Within DFT (r2SCAN), NiAg7Au4In4 (P-43m) (remark: doubtful) is found to have a n(589 nm) of 1.777 and a n(193 nm) of 1.138.